{"formula": "an O vacancy in amorphous InGaZnO4 (cooled at 3 K/ps)", "case": "168-atom sample no. 2", "xc": "DFT-HSE06", "remark": "a learned potential made the glass; not checked against measurements; corrected for the glass's own relaxation", "Em (long-range, from the deepest site), q = +2 [eV]": 1.67}